| crystal | system | functional | remark | result |
|---|---|---|---|---|
| bare (111)-oriented Cu2O surface | ordered monolayer of the phosphonic acid C12H24F3O3P (R-PO(OH)2 → RPO3H* + H*, R = 12,12,12-trifluorododecyl, H* on a surface anion) | optB88-vdW on rev-vdW-DF2 geometries | not checked against measurements; a non-stoichiometric surface may be more stable; a small difference, which magnifies errors; at one density or more, includes a rearrangement of the surface; at one density or more, a proton has passed between the heads, so the equation gives their average form | reaction energy per added molecule (on going from 2.15 to 3.23 per nm², negative if favourable) -3.7 eV |
| amorphous HfO2 with 6.7 OH per nm² | inhibitor layer of ethanethiol (bound by EtSH + OH* → C2H5S* + H2O), 1.19 nm² cell | rev-vdW-DF2//r2SCAN+rVV10 | r2SCAN+rVV10 missed its lab check on layers' densities and losses; one patch of a glass that a learned potential made | reaction energy per added molecule (from 0 to 0.8 per nm²) 0.06 eV; reaction energy per added molecule (from 0.8 to 1.7 per nm²) 0.05 eV; reaction energy per added molecule (from 1.7 to 2.5 per nm²) -0.13 eV; reaction energy per added molecule (from 2.5 to 3.3 per nm²) 0.19 eV; reaction energy per added molecule (from 3.3 to 4.2 per nm²) 0.56 eV |
| amorphous SiO2 with 4.1 OH/nm² | inhibitor layer of isopropanol (bound by iPrOH → C3H7O* + H*, opening a bond of the surface), 1.45 nm² surface unit cell | rev-vdW-DF2//r2SCAN+rVV10 | r2SCAN+rVV10 missed its lab check on layers' densities and losses; one patch of a glass that a learned potential made; sensitive to the site; the slab has a lower form; this layer may not form | reaction energy per added molecule (from 0 to 0.7 per nm²) -1.35 eV |
| Cu(111) (clean surface) | inhibitor layer of acetylacetone (enol) (bound by Hacac → C5H7O2* + ½ H2), 1.48 nm² surface unit cell | optB88-vdW//r2SCAN+rVV10 | r2SCAN+rVV10 missed its lab check on layers' densities and losses | reaction energy per added molecule (from 0 to 0.7 per nm²) -0.40 eV; reaction energy per added molecule (from 0.7 to 1.3 per nm²) -0.62 eV; reaction energy per added molecule (from 1.3 to 2 per nm²) -0.48 eV; reaction energy per added molecule (from 2 to 2.7 per nm²) -0.51 eV; reaction energy per added molecule (from 2.7 to 3.4 per nm²) 0.05 eV |